Co2Pt2NiAl (space group C2/m, #12) | EAM (force field) | Voigt–Reuss–Hill shear modulus 53.25 GPa | polycrystalline Young's modulus (Hill) 145.6 GPa | Hill-averaged Poisson ratio 0.367 | polycrystalline longitudinal sound velocity 4.468 km s⁻¹ | transverse wave speed c_T in a polycrystalline solid 2.046 km s⁻¹ | Debye temperature from elastic wave velocities 292.6 K
C6Cl2N2S4 (space group P2_1/c, #14), at p = 6 GPa | GAM | electron effective mass 0.93 m₀
Ru2CuNiAl4 (space group P4mm, #99) | r2SCAN | ρ 6.979 g/cm^3 | average nearest-neighbor distance 2.522 Å | unit-cell parameter a 2.997 Å | unit-cell parameter c 11.45 Å | average Cu-site bond length (14 nearest neighbors) 2.732 Å
GaIn3AlN5 (space group R3m, #160), -1.5% uniaxial strain parallel to [11-20] | r2SCAN | strain energy 1.865 meV atom⁻¹ | stress along the uniaxial loading direction (positive for tension) -2.938 GPa
La2GeBr2 (space group P-3m1, #164) | TPSSh | theoretical E_g 0.7 eV
Zr2SnSe6 (space group C2/m, #12) | HSE06 (remark: doubtful) | electron effective mass 0.69 m₀
Pd6CoIn2 (space group C2/m, #12) | PBEsol | E_form -0.3 eV atom⁻¹
BaVO3 (space group Pm-3m, #221), +1.5% uniaxial strain parallel to [111] | PBEsol | volume per atom 12 Å^3/atom